{"compound": "cubic ZrRu3C", "space_group": "Pm-3m, no. 221", "method": "DFT-r2SCAN", "formation energy [eV atom⁻¹]": -0.37}